Computed values

According to HSE, Ba2Be2ZrO6 (R-3m) has a calculated band gap of 5.97 eV.
According to r²SCAN, PdAs3 (Im-3) has a calculated band gap of 0.00 eV.